## NbRu [Cmmm]
r2SCAN results
electronic DOS in a window of about ±0.2 eV centered on the Fermi energy: 0.969 states/eV per atom
mean magnitude of the group velocity on the Fermi surface: 4.289 10⁵ m/s
polarization-averaged intraband plasma energy: 6.101 eV
ρ_0λ averaged over transport directions: 6.765 10⁻¹⁶ Ω m²

## tetragonal TiHf₂Mg [P4/mmm]
r2SCAN results
electronic DOS in a window of about ±0.2 eV centered on the Fermi energy: 0.869 states/eV per atom
mean magnitude of the group velocity on the Fermi surface: 2.667 10⁵ m/s